{"compound": "underdense amorphous InGaZnO4 of density 5.24 g/cm³", "system": "In atom (bonded to 5 O; to 4 O without the defect; 2.41 Å from the defect) at interstitial H (charge -1; as a hydroxyl; nearest metals In at 2.4 Å, In at 2.5 Å, Zn at 2.6 Å, Zn at 2.8 Å and Ga at 3.1 Å)", "method": "HSE06 on r²SCAN geometries", "remark": "such values missed their lab check, which had only other elements; a learned potential made the glass; metals trap two of the electrons, and in HSE06 such forms are almost never as stable as charge +1; includes a lasting rearrangement of the glass", "quadrupole coupling C_Q of ¹¹⁵In [MHz]": -219}